Simulation summary

Formula; Symmetry; Case; Method; Remark; Top optical phonon [cm-1]
tetragonal Ba2AsVN4; P4mm, no. 99; -; SevenNet-l3i5 (machine-learned potential); without LO-TO splitting; 760
trigonal Cd2Be4Se3Te3; P3m1, no. 156; -; r2SCAN; without LO-TO splitting; 547
orthorhombic Zr4TiTaN6; Amm2, no. 38; -; PET-MAD-S 1.6 (machine-learned potential); without LO-TO splitting; 674
SrPbCl6; R-3m; -; rVV10; without LO-TO splitting; 258
Ba2ZnO3; P-3m1; -; rigid-ion Morse (force field); "doubtful: it relaxed to a cell whose proportions differ from the given one's by over 8%; without LO-TO splitting"; 521
monoclinic Cd5SSeTe3; Cm, no. 8; -; Stillinger-Weber (force field); without LO-TO splitting; 343
rhombohedral Pt2Cu2Ga; R-3m, no. 166; -; PET-OMat-S (machine-learned potential); without LO-TO splitting; 227
Ca4In4AsP3; Pm; -; PET-OMAD-S (machine-learned potential); without LO-TO splitting; 327
tetragonal BaCa2NP; P4/mmm, no. 123; -; SevenNet-l3i5 (machine-learned potential); without LO-TO splitting; 332
rhombohedral Sn2Si5; R3m, no. 160; -; PET-OMat-S (machine-learned potential); without LO-TO splitting; 468
orthorhombic Hg2Cd3Se4Te; Imm2, no. 44; -; Stillinger-Weber (force field); without LO-TO splitting; 253
rhombohedral Pb3Be4S3Te4; R3m, no. 160; -; PET-OMat-S (machine-learned potential); without LO-TO splitting; 543
orthorhombic FeRu3; Pmm2, no. 25; -; PBEsol; without LO-TO splitting; 279
tetragonal Fr2PtF5; P4/mmm, no. 123; -; PET-MAD-S 1.6 (machine-learned potential); without LO-TO splitting; 534
Hf2GeSi2; P4/mbm; -; PET-OMat-S (machine-learned potential); without LO-TO splitting; 425
In3PtAu2; P4/mmm; -; LDA; without LO-TO splitting; 177
orthorhombic Zr2Ga3; Cmcm, no. 63; -; HSE06; without LO-TO splitting; 315
cubic TaNiAgAl; F-43m, no. 216; -; vdW-DF3-opt1; without LO-TO splitting; 298
C6H8F4Hg2N2; P-1; -; rVV10; without LO-TO splitting; 3132
rhombohedral Cd4MgIn3; R-3m, no. 166; -; PBEsol; without LO-TO splitting; 156
tetragonal Hf4AuIn3; I4/mmm, no. 139; -; PET-OMat-S (machine-learned potential); without LO-TO splitting; 164
tetragonal Fe2VCSn; P4/mmm, no. 123; -; PET-OMat-S (machine-learned potential); "not the ground state; without LO-TO splitting"; 614
tetragonal Sc2MnIr2NiAl2; P-4m2, no. 115; -; r2SCAN; "doubtful; without LO-TO splitting"; 335
tetragonal BeZn4Se5; I-4, no. 82; -; PET-OMAD-S (machine-learned potential); without LO-TO splitting; 470
tetragonal ScMn2Ga4; I4/mmm, no. 139; -; HSE06; "doubtful; without LO-TO splitting"; 288
BaCaTi2O6; Pmm2; on the lattice of BaSrTi2O6; HSE06; without LO-TO splitting; 817
cubic NbPtCu4; F-43m, no. 216; -; PET-MAD-S 1.6 (machine-learned potential); without LO-TO splitting; 383
monoclinic MnZnF4; C2/c, no. 15; -; PBEsol; without LO-TO splitting; 482
tetragonal La2Rh4CoBi3; P-4m2, no. 115; -; PBEsol; without LO-TO splitting; 226
trigonal RbInBiH; P3m1, no. 156; -; PBEsol; without LO-TO splitting; 1360
Zr6CAs; R-3; -; HSE06; without LO-TO splitting; 638
MnPtPd2; P4/mmm; -; r2SCAN; without LO-TO splitting; 217